Computed values

We ran BEEF-vdW on rescaled rev-vdW-DF2 geometries on magnesium replacing one molybdenum atom 1.2 Å beneath the silicon-terminated (10-11) face of hexagonal MoSi2 (magnesium relaxes away from the ideal site) (remark: the same calculation in rev-vdW-DF2 missed its lab check on pure metals) and found that its substitution energy (Mg taken from solid Mg, Mo returned to solid Mo) is 1.35 eV and its segregation energy (from the like site 4.6 Å deep, negative if this site is favored) is -1.40 eV.